| Formula | Case | Functional | Remark | Bader charge of the attacked Se [e] | Bader charge of the leaving Se [e] | Bader charge of the molecule's attacking H [e] | Bader charge of the transferred H [e] |
|---|---|---|---|---|---|---|---|
| glassy As$_2$Se$_3$ | reaction Se-Se + H2 → Se-H + H-Se of one molecule with one Se-Se bond, at one 2.37 Å bond picked for a low product, with the attacked Se bonded to 1 Se and 1 As, and the leaving Se to 1 Se and 1 As at an angle of 97° to the bond, in the product | r²SCAN+rVV10 | a learned potential made the glass | -0.11 | -0.12 | -0.03 | -0.04 |